* aminated m-HfO2(001) (3.8 μ-NH2 and 3.8 μ-OH per nm²), reaction O-H* + HfCl4 → O-HfCl3* + HCl at a full inhibitor layer of aniline (bound by aniline + NH2* → C6H6N* + NH3; 3.8 per nm²), A = 1.06 nm² per cell: r²SCAN+rVV10 (remark: not checked against measurements; the slab has a lower form) reaction energy from the separated reactants to the separated products -0.17 eV
* clean (0001) facet of Ru, reaction Ru(tmm)(CO)3 → Ru(tmm)(CO)3* (between the inhibitors; Ru(tmm)(CO)3 = tricarbonyl(trimethylenemethane)ruthenium) at a full inhibitor layer of (dimethylamino)dimethyl(octyl)silane (bound by SiMe2(nOct)(NMe2) → SiC12H28N* + ½ H2; 1.9 per nm²), A = 1.57 nm² per cell: rev-vdW-DF2//r²SCAN+rVV10 (remark: not checked against measurements) adsorbed-product state energy with respect to the isolated reactants -2.29 eV
* clean TiN (100) facet, reaction Ru(tmm)(CO)3 → Ru(tmm)(CO)2* + CO* (Ru(tmm)(CO)3 = tricarbonyl(trimethylenemethane)ruthenium) at a full inhibitor layer of isopropanol (bound by iPrOH → C3H7O* + ½ H2; 5.0 per nm²), less one molecule per cell,, A = 1.78 nm² per cell: rev-vdW-DF2//r²SCAN+rVV10 (remark: not checked against measurements) adsorbed-product state energy with respect to the isolated reactants 0.68 eV
* NH2-functionalized α-cristobalite SiO2(101) (4.9 groups nm⁻²), reaction Mo(CO)6 → Mo(CO)5* + CO, A = 1.63 nm² per cell: optB88-vdW//r²SCAN+rVV10 (remark: not checked against measurements; the slab has a lower form; the surface is metastable, as it has a lower form) adsorbed-product state energy with respect to the isolated reactants -0.22 eV, reaction energy from the separated reactants to the separated products -0.10 eV, ΔE_des (gaseous product) 0.12 eV
* clean (110) facet of W, reaction [C4H9S]* + Hf(NO3)4 → NO3* + [C4H9S]Hf(NO3)3 at a full inhibitor layer of butanethiol (bound by BuSH → C4H9S* + ½ H2; 6.1 per nm²), less one molecule per cell,, A = 1.48 nm² per cell: r²SCAN+rVV10 (remark: not checked against measurements; other bonds change too; the reference layer relaxed to a lower form) reaction energy from the separated reactants to the separated products -4.95 eV